CsF$_{6}$GeK in C2, no. 5 by HSE -> volume 22 Å³/atom
SSe$_{4}$TeW$_{3}$ in P1, no. 1 by GFN1-xTB (tight binding) (remark: doubtful: it relaxed to a cell whose proportions differ from the given one's by over 8%) -> volume 18 Å³/atom
intermetallic NbIr$_{2}$Cu in I4/mmm, no. 139 by r²SCAN -> volume 14 Å³/atom
intermetallic WAu$_{5}$ZnPd in Fmm2, no. 42 by MACE-MPA-0 (machine-learned potential) -> volume 17 Å³/atom
AsBaO$_{6}$V in P312, no. 149 by SevenNet-0 (machine-learned potential) -> volume 14 Å³/atom
ordered Mg$_{0.5}$Zn$_{0.5}$O in P4/nmm, no. 129 by HSE -> volume 10 Å³/atom
Pt2CuZn in R-3m by MACE-MPA-0 (machine-learned potential) -> volume 14 Å³/atom
hafnium niobium molybdenum nitride Hf$_{2}$Nb$_{3}$MoN$_{6}$ in Amm2, no. 38 by PET-OMAD-S (machine-learned potential) -> volume 11 Å³/atom
CuAg3Sb4S8 in Pm by HSE -> volume 23 Å³/atom
intermetallic LaPdBi$_{2}$ in P4/nmm, no. 129 by GGA-PBEsol -> volume 26 Å³/atom
In$_{2}$NbO$_{8}$P in Amm2, no. 38 by GGA-PBEsol -> volume 13 Å³/atom
Al$_{2}$BiSb in I$\bar{4}$2d, no. 122 by r²SCAN -> volume 31 Å³/atom
intermetallic Ti$_{4}$Ir$_{3}$ in R$\bar{3}$, no. 148 by PET-OMat-S (machine-learned potential) -> volume 15 Å³/atom
BaSr3Zr2S4Te4 in Amm2 by GGA-PBEsol -> volume 29 Å³/atom
intermetallic Ag$_{5}$Sn in C2/m, no. 12 by r²SCAN -> volume 18 Å³/atom
Cu$_{2}$MgS$_{2}$SeSiTe in Cm, no. 8 by MACE-MPA-0 (machine-learned potential) -> volume 22 Å³/atom